compound  symmetry  system  method  γ_surf [J m⁻²]  experiment
Cl2K  C2/m  (001) facet, 8.8 Å film  GGA-PBEsol  0.17  -
Cr5V4  I4/mmm  (100) facet, 8.6 Å film  PET-OMat-S (machine-learned potential)  3.15  -
Co4NiPt  Pmm2  (110) facet, 8.2 Å film  MACE-MPA-0 (machine-learned potential)  1.94  -
SeZn  Pmmn  (100) facet, 8.0 Å film  HSE  0.31  SeZn (F-43m): surface energy = 0.6 J/m² ((110) face, fracture energy, fracture experiments)
Fe4Pd5  I4/mmm  (110) surface, 11.3 Å film  PET-OMat-S (machine-learned potential)  1.99  -
Mg2SeTe  R-3m  (10-10) surface, 10.4 Å film  GGA-PBEsol  0.78  -
Ba2FO3Y  P4/nmm  (100) facet, 6.5 Å film  r2SCAN+D3(BJ)  0.88  -
RbSTl  P3m1  (11-20) facet, 10.7 Å film  MACE-MPA-0+D3(BJ) (machine-learned potential)  0.36  -